- monoclinic HfO2, gold interstitial (Au_i), charge 0, spin 1/2, about C1 symmetry, nucleus: O with 3 Hf at 2.12 to 2.23 Å and 1 Au at 2.26 Å, 2.26 Å from the atom with the most spin: HSE06 (remark: this charge is never the stable one) principal component of A(¹⁷O) with the smallest absolute value -18.2 MHz, intermediate-magnitude principal value of the ¹⁷O hyperfine tensor -18.4 MHz, ¹⁷O A-tensor eigenvalue of largest magnitude -113 MHz, core spin-polarisation contribution to A_iso(¹⁷O) 27.3 MHz
- hafnon (HfSiO4), oxygen-site nitrogen (N_O), charge 0, spin 1/2, about Cs symmetry, nucleus: O with 1 Si at 1.62 Å and 2 Hf at 2.11 to 2.26 Å, 2.81 Å from the atom with the most spin, mean of 2 alike: HSE06 principal component of A(¹⁷O) with the smallest absolute value 0.34 MHz, intermediate-magnitude principal value of the ¹⁷O hyperfine tensor 0.47 MHz, ¹⁷O A-tensor eigenvalue of largest magnitude -7.60 MHz, core spin-polarisation contribution to A_iso(¹⁷O) 1.92 MHz
- ordered Hf0.5Zr0.5O2 in Pc, No. 7, hydrogen–carbon defect pair (H_i–C_O), polar orthorhombic phase, Hf and Zr in alternate (001) planes, charge 0, spin 1/2, on the O site with 2 Hf and 1 Zr at a mean 2.11 Å, about C1 symmetry, nucleus: O with 2 Zr at 2.03 to 2.14 Å and 1 Hf at 2.18 Å, 2.76 Å from the atom with the most spin: HSE06 (remark: this charge is never the stable one) principal component of A(¹⁷O) with the smallest absolute value -6.29 MHz, intermediate-magnitude principal value of the ¹⁷O hyperfine tensor -6.48 MHz, ¹⁷O A-tensor eigenvalue of largest magnitude -26.1 MHz, core spin-polarisation contribution to A_iso(¹⁷O) 5.26 MHz
- α-quartz SiO2 in P3221, interstitial Na, charge 0, spin 1/2, about C1 symmetry, nucleus: O with 2 Si at 1.59 to 1.69 Å, 1.69 Å from the atom with the most spin: HSE06 (remark: this charge is never the stable one) principal component of A(¹⁷O) with the smallest absolute value -115 MHz, intermediate-magnitude principal value of the ¹⁷O hyperfine tensor -117 MHz, ¹⁷O A-tensor eigenvalue of largest magnitude -166 MHz, core spin-polarisation contribution to A_iso(¹⁷O) 11.0 MHz
- InGaZnO4 (indium gallium zinc oxide) in P2/m, No. 10, oxygen-site selenium (Se_O), Ga and Zn ordered in rows, charge +1, spin 1/2, on the O site with 2 Ga and 2 Zn at a mean 2.03 Å, about Cs symmetry, nucleus: O with 1 Ga at 1.86 Å and 2 Zn at 1.97 to 1.99 Å, 2.83 Å from the atom with the most spin, mean of 2 alike: HSE06 (remark: this charge is never the stable one) principal component of A(¹⁷O) with the smallest absolute value -21.7 MHz, intermediate-magnitude principal value of the ¹⁷O hyperfine tensor -21.9 MHz, ¹⁷O A-tensor eigenvalue of largest magnitude -68.2 MHz, core spin-polarisation contribution to A_iso(¹⁷O) 12.7 MHz
- monoclinic ZrO2, oxygen-site carbon (C_O), charge +1, spin 1/2, on the O site with 3 Zr at a mean 2.09 Å, about C1 symmetry, nucleus: O with 1 C at 1.38 Å and 3 Zr at 2.13 to 2.80 Å, 1.38 Å from the atom with the most spin: HSE06 (remark: this charge is never the stable one) principal component of A(¹⁷O) with the smallest absolute value 4.76 MHz, intermediate-magnitude principal value of the ¹⁷O hyperfine tensor 6.67 MHz, ¹⁷O A-tensor eigenvalue of largest magnitude -54.7 MHz, core spin-polarisation contribution to A_iso(¹⁷O) 16.2 MHz
- monoclinic Ga2O3, oxygen-site arsenic (As_O), charge +2, spin 1/2, on the O site with 3 Ga at a mean 1.91 Å, about C1 symmetry, nucleus: O with 1 As at 1.83 Å and 2 Ga at 1.93 to 2.13 Å, 1.83 Å from the atom with the most spin: HSE06 (remark: this charge is never the stable one) principal component of A(¹⁷O) with the smallest absolute value 2.33 MHz, intermediate-magnitude principal value of the ¹⁷O hyperfine tensor 5.33 MHz, ¹⁷O A-tensor eigenvalue of largest magnitude -25.8 MHz, core spin-polarisation contribution to A_iso(¹⁷O) 6.67 MHz
- rutile TiO2 in P4_2/mnm, No. 136, titanium-site aluminum (Al_Ti), charge +1, spin 1, about Cs symmetry, nucleus: O with 1 Al at 1.95 Å and 2 Ti at 2.15 Å, with the most spin, mean of 2 alike: HSE06 principal component of A(¹⁷O) with the smallest absolute value 38.9 MHz, intermediate-magnitude principal value of the ¹⁷O hyperfine tensor 39.9 MHz, ¹⁷O A-tensor eigenvalue of largest magnitude -156 MHz, core spin-polarisation contribution to A_iso(¹⁷O) 55.5 MHz
- wurtzite ZnO in P63mc, Cu on Zn's site next to a vacancy of O, charge +2, spin 1/2, about Cs symmetry, nucleus: O with 4 Zn at 1.97 to 1.98 Å, 5.07 Å from the atom with the most spin: HSE06 principal component of A(¹⁷O) with the smallest absolute value -0.73 MHz, intermediate-magnitude principal value of the ¹⁷O hyperfine tensor -0.73 MHz, ¹⁷O A-tensor eigenvalue of largest magnitude -2.93 MHz, core spin-polarisation contribution to A_iso(¹⁷O) 0.54 MHz
- alpha-Al2O3 in R-3c, Si on Al's site next to a vacancy of Al, charge +1, spin 3/2, about C3 symmetry, nucleus: O with 4 Al at 1.86 to 2.07 Å, 2.28 Å from the atom with the most spin, mean of 3 alike: HSE06 (remark: the ground state is unsure) principal component of A(¹⁷O) with the smallest absolute value -2.83 MHz, intermediate-magnitude principal value of the ¹⁷O hyperfine tensor -2.91 MHz, ¹⁷O A-tensor eigenvalue of largest magnitude -29.4 MHz, core spin-polarisation contribution to A_iso(¹⁷O) 7.24 MHz
- tetragonal TiSrO3 in I4/mcm, No. 140, missing strontium atom (v_Sr), charge -1, spin 1/2, about C1 symmetry, nucleus: O with 2 Ti at 1.89 to 2.06 Å and 2 Sr at 2.64 to 2.74 Å, 2.71 Å from the atom with the most spin, mean of 2 alike: HSE06 (remark: this charge is never the stable one; some of the distortion may be the host's own) principal component of A(¹⁷O) with the smallest absolute value 0.75 MHz, intermediate-magnitude principal value of the ¹⁷O hyperfine tensor 0.85 MHz, ¹⁷O A-tensor eigenvalue of largest magnitude -20.6 MHz, core spin-polarisation contribution to A_iso(¹⁷O) 6.08 MHz
- Si2N2O in Cmc21, C on N's site, charge 0, spin 1/2, about C1 symmetry, nucleus: O with 2 Si at 1.62 to 1.63 Å, 2.82 Å from the atom with the most spin: HSE06 principal component of A(¹⁷O) with the smallest absolute value -2.47 MHz, intermediate-magnitude principal value of the ¹⁷O hyperfine tensor -2.53 MHz, ¹⁷O A-tensor eigenvalue of largest magnitude -12.6 MHz, core spin-polarisation contribution to A_iso(¹⁷O) 2.51 MHz